DFT results

## ligand exchange between [B(OH)4]⁻ and HF yielding [BF(OH)3]⁻ and H2O in aqueous solution
DLPNO-CCSD(T)/CBS//B3LYP-D4 plus ωB97M-V/SMD solvation with no outer waters results
remark: not checked against measurements, and ωB97M-V/SMD's mean absolute error on binding constants is 8.1 log units
decadic logarithm of K_eq at 25 °C: 10.0

## reaction of [Sn(HO2)(OH)5]²⁻ with H2O2 in water to give [Sn(HO2)2(OH)4]²⁻ and H2O, ligand, in any protonation state: peroxide
ωB97M-V/SMD//B3LYP-D4 with 12 explicit outer waters results
remark: not checked against measurements, and ωB97M-V/SMD's mean absolute error on binding constants is 1.8 log units
decadic logarithm of K_eq at 25 °C: 0.1
ΔG° of reaction at 25 °C: -0.4 kJ mol⁻¹

## [TiO(OH)4]²⁻(aq) + H4SiO4(aq) ⇌ [Ti(H3SiO4)(OH)5]²⁻(aq), ligand, in any protonation state: silicate
r2SCAN-D4/SMD//B3LYP-D4 with no outer waters results
remark: not checked against measurements, and ωB97M-V/SMD's mean absolute error on binding constants is 8.1 log units
decadic logarithm of K_eq at 25 °C: 5.2

## the aqueous equilibrium [Zr(OH)2(H2O)6]²⁺ + NO3⁻ + H⁺ ⇌ [Zr(NO3)(OH)(H2O)5]²⁺ + 2 H2O, ligand, in any protonation state: nitrate
PBE0-D3(BJ)/SMD//B3LYP-D4 with no outer waters and a literature proton hydration energy results
remark: not checked against measurements, and ωB97M-V/SMD's mean absolute error on binding constants is 8.1 log units
decadic logarithm of K_eq at 25 °C: 4.2

## ligand-exchange equilibrium [MoO2(OH)2(H2O)] + C2H2O4 ⇌ [MoO2(C2O4)(H2O)2] + H2O in water, ligand, in any protonation state: oxalate
r2SCAN-D4/SMD//B3LYP-D4 with no outer waters results
remark: not checked against measurements, and ωB97M-V/SMD's mean absolute error on binding constants is 8.1 log units
decadic logarithm of K_eq at 25 °C: 1.1

## reaction of [Hf(OH)6]²⁻ with H4SiO4 in water to give [Hf(H3SiO4)(OH)5]²⁻ and H2O, ligand, in any protonation state: silicate
PBE0-D3(BJ)/SMD//B3LYP-D4 with no outer waters results
remark: not checked against measurements, and ωB97M-V/SMD's mean absolute error on binding constants is 8.1 log units
decadic logarithm of K_eq at 25 °C: 9.1

## ligand-exchange equilibrium [TaF3(OH)2(H2O)] + HF ⇌ [TaF4(OH)(H2O)] + H2O in water
ωB97M-V/SMD//B3LYP-D4 with 12 explicit outer waters plus a DLPNO-CCSD(T) correction found without them results
remark: not checked against measurements, and ωB97M-V/SMD's mean absolute error on binding constants is 1.8 log units
decadic logarithm of K_eq at 25 °C: 4.7

## ligand-exchange equilibrium [Ge(OH)4] + C4H6O6 ⇌ [Ge(C4H4O6)(OH)2(H2O)] + H2O in water, ligand, in any protonation state: L-tartrate
ωB97M-V/SMD//B3LYP-D4 with 12 explicit outer waters plus a DLPNO-CCSD(T) correction found without them results
remark: not checked against measurements, and ωB97M-V/SMD's mean absolute error on binding constants is 1.8 log units
decadic logarithm of K_eq at 25 °C: 3.3

## reaction [Hf(OH)2(H2O)6]²⁺ + HF ⇌ [HfF(OH)(H2O)5]²⁺ + 2 H2O in aqueous solution
ωB97M-V/SMD//B3LYP-D4 with no outer waters results
remark: not checked against measurements, and ωB97M-V/SMD's mean absolute error on binding constants is 8.1 log units
decadic logarithm of K_eq at 25 °C: 12.1
ΔG° of reaction at 25 °C: -69.2 kJ mol⁻¹

## addition of H⁺ and NO3⁻ to [TaO(OH)3(H2O)2](aq) with loss of H2O to produce [Ta(NO3)(OH)4(H2O)](aq), ligand, in any protonation state: nitrate
r2SCAN-D4/SMD//B3LYP-D4 with no outer waters and a literature proton hydration energy results
remark: not checked against measurements, and ωB97M-V/SMD's mean absolute error on binding constants is 8.1 log units
decadic logarithm of K_eq at 25 °C: 4.4

## binding of neutral C9H7NO to [WO2(OH)2(H2O)2] in water yielding [WO2(C9H6NO)(OH)(H2O)] and 2 H2O, ligand, in any protonation state: 8-hydroxyquinolinate
ωB97M-V/C-PCM//B3LYP-D4 with no outer waters results
remark: not checked against measurements, and ωB97M-V/SMD's mean absolute error on binding constants is 8.1 log units
decadic logarithm of K_eq at 25 °C: 8.6

## binding of neutral C4H7NO4 to [Ti(OH)4(H2O)2] in water yielding [Ti(C4H5NO4)(OH)2(H2O)] and 3 H2O, ligand, in any protonation state: iminodiacetate
r2SCAN-D4/SMD//B3LYP-D4 with no outer waters results
remark: not checked against measurements, and ωB97M-V/SMD's mean absolute error on binding constants is 8.1 log units
decadic logarithm of K_eq at 25 °C: 13.5

## the aqueous equilibrium [Si(OH)4] + C4H6O6 ⇌ [Si(C4H5O6)(OH)3] + H2O, ligand, in any protonation state: L-tartrate
PBE0-D3(BJ)/SMD//B3LYP-D4 with 12 explicit outer waters results
remark: not checked against measurements, and ωB97M-V/SMD's mean absolute error on binding constants is 1.8 log units
decadic logarithm of K_eq at 25 °C: -0.1

## the aqueous equilibrium [Ta(C2O4)(OH)3(H2O)] + C2H2O4 ⇌ [TaO(C2HO4)(C2O4)(H2O)2] + H2O, ligand, in any protonation state: oxalate
DLPNO-CCSD(T)/CBS//B3LYP-D4 plus ωB97M-V/SMD solvation with no outer waters results
remark: not checked against measurements, and ωB97M-V/SMD's mean absolute error on binding constants is 8.1 log units
decadic logarithm of K_eq at 25 °C: 1.1

## ligand-exchange equilibrium [ZrF3(OH)(H2O)4] + HF ⇌ [ZrF4(H2O)4] + H2O in water
r2SCAN-D4/SMD//B3LYP-D4 with no outer waters results
remark: not checked against measurements, and ωB97M-V/SMD's mean absolute error on binding constants is 8.1 log units
decadic logarithm of K_eq at 25 °C: 10.7

## binding of neutral C10H16N2O8 to [Hf(OH)4(H2O)2] in water yielding [Hf(C10H12N2O8)(H2O)2] and 4 H2O, ligand, in any protonation state: ethylenediaminetetraacetate
r2SCAN-D4/SMD//B3LYP-D4 with 12 explicit outer waters results
remark: not checked against measurements, and ωB97M-V/SMD's mean absolute error on binding constants is 1.8 log units
decadic logarithm of K_eq at 25 °C: 27.3

## aqueous speciation reaction [ReO3Cl(H2O)2] + Cl⁻ + H⁺ = [ReO2Cl2(OH)(H2O)] + H2O
r2SCAN-D4/SMD//B3LYP-D4 with no outer waters and a literature proton hydration energy results
remark: not checked against measurements, and ωB97M-V/SMD's mean absolute error on binding constants is 8.1 log units
decadic logarithm of K_eq at 25 °C: -4.4

## the aqueous equilibrium [TiO(OH)4]²⁻ + C2H4O2 ⇌ [TiO(C2H3O2)(OH)3(H2O)]²⁻, ligand, in any protonation state: acetate
r2SCAN-D4/SMD//B3LYP-D4 with 12 explicit outer waters results
remark: not checked against measurements, and ωB97M-V/SMD's mean absolute error on binding constants is 1.8 log units
decadic logarithm of K_eq at 25 °C: 5.2

## the aqueous equilibrium [TiCl3(OH)(H2O)2] + Cl⁻ + H⁺ ⇌ [TiCl4(H2O)2] + H2O
ωB97M-V/SMD//B3LYP-D4 with 12 explicit outer waters plus a DLPNO-CCSD(T) correction found without them results
remark: not checked against measurements, and ωB97M-V/SMD's mean absolute error on binding constants is 1.8 log units
decadic logarithm of K_eq at 25 °C: -5.0

## aqueous equilibrium [MoO3(OH)]⁻ + C2H4O2 ⇌ [MoO3(C2H3O2)(H2O)]⁻, ligand, in any protonation state: acetate
r2SCAN-D4/SMD//B3LYP-D4 with 12 explicit outer waters results
remark: not checked against measurements, and ωB97M-V/SMD's mean absolute error on binding constants is 1.8 log units
decadic logarithm of K_eq at 25 °C: -2.1

## uptake of Cl⁻ and H⁺ by [SnCl3(OH)3]²⁻ in water to form [SnCl4(OH)2]²⁻ with loss of H2O
r2SCAN-D4/SMD//B3LYP-D4 with no outer waters and a literature proton hydration energy results
remark: not checked against measurements, and ωB97M-V/SMD's mean absolute error on binding constants is 8.1 log units
decadic logarithm of K_eq at 25 °C: 11.1

## the aqueous equilibrium [MoO2(OH)2(H2O)] + C6H6O2 ⇌ [MoO2(C6H5O2)(OH)(H2O)] + H2O, ligand, in any protonation state: catecholate
r2SCAN-D4/SMD//B3LYP-D4 with 12 explicit outer waters results
remark: not checked against measurements, and ωB97M-V/SMD's mean absolute error on binding constants is 1.8 log units
decadic logarithm of K_eq at 25 °C: 7.4

## ligand-exchange equilibrium [Ge(OH)4] + C6H6O2 ⇌ [Ge(C6H4O2)(OH)2(H2O)] + H2O in water, ligand, in any protonation state: catecholate
DLPNO-CCSD(T)/CBS//B3LYP-D4 plus ωB97M-V/SMD solvation with no outer waters results
remark: not checked against measurements, and ωB97M-V/SMD's mean absolute error on binding constants is 8.1 log units
decadic logarithm of K_eq at 25 °C: -2.7

## the aqueous equilibrium [RuO(HO2)(O2)(OH)(H2O)] + H2O2 ⇌ [RuO(HO2)2(O2)(H2O)] + H2O, ligand, in any protonation state: peroxide
ωB97M-V/C-PCM//B3LYP-D4 with no outer waters results
remark: not checked against measurements, and ωB97M-V/SMD's mean absolute error on binding constants is 8.1 log units; a ligand is largely a radical, so the oxidation state is only formal
decadic logarithm of K_eq at 25 °C: 0.9